Computed values

Task: estimate the r²SCAN result for Al2Se5 (space group I4/m, no. 87) (+1% [100] uniaxial strain).
Answer: E(ε) − E(0) 0.378 meV/atom and uniaxial stress (tension positive) 0.473 GPa

Task: estimate the SevenNet-l3i5 (machine-learned potential) result for Ba2MgIn3 (space group Cm, no. 8) (ε_biax = +1.5% in the (001) plane, all other strains zero).
Answer: E(ε) − E(0) 3.124 meV/atom and average of the two in-plane principal stresses (tension taken as positive) 0.959 GPa